{"formula": "orthorhombic Cr1 Te3 Zn2", "sg": "Imm2, No. 44", "xc": "MACE-MPA-0 (machine-learned potential)", "compression modulus [GPa]": 40}
{"formula": "monoclinic Co1 Cu1 Hf4", "sg": "C2/m, No. 12", "xc": "MACE-MPA-0 (machine-learned potential)", "compression modulus [GPa]": 118}
{"formula": "La2BiFeO6", "sg": "P-6m2", "xc": "MACE-MPA-0 (machine-learned potential)", "compression modulus [GPa]": 121}
{"formula": "trigonal Al1 B1 N1 P1", "sg": "P3m1, No. 156", "xc": "PBE", "compression modulus [GPa]": 162}
{"formula": "trigonal C1 Hf1 N2 Zr2", "sg": "P-3m1, No. 164", "xc": "PET-OMat-S (machine-learned potential)", "compression modulus [GPa]": 229}
{"formula": "monoclinic Cd1 Li1 N1", "sg": "P21/c, No. 14", "xc": "PBEsol", "compression modulus [GPa]": 71}
{"formula": "CoCu3", "sg": "P63/mmc", "xc": "PET-OMat-S (machine-learned potential)", "compression modulus [GPa]": 153}
{"formula": "B2 TiAu", "xc": "r2SCAN", "compression modulus [GPa]": 147}